{"formula": "structurally amorphous Ti36Si54O10", "case": "generated by melt quenching", "xc": "r2SCAN on PBEsol geometries", "remark": "not fully relaxed; a learned potential made the glass", "approx. PDOS_Ti(EF)/ΣPDOS(EF) [%]": 83, "approx. PDOS_Si(EF)/ΣPDOS(EF) [%]": 15, "approx. PDOS_O(EF)/ΣPDOS(EF) [%]": 2}
{"formula": "HfN", "sg": "No. 225", "case": "Cu randomly substituted for Hf, defect-to-lattice-site ratio 2.9:100, corresponding to 6% of the hafnium positions", "xc": "r2SCAN on PBEsol geometries", "rough proportion of the projected density of states (PDOS) at the Fermi energy due to hafnium [%]": 81, "rough proportion of the projected density of states (PDOS) at the Fermi energy due to nitrogen [%]": 17, "rough proportion of the projected density of states (PDOS) at the Fermi energy due to copper [%]": 2}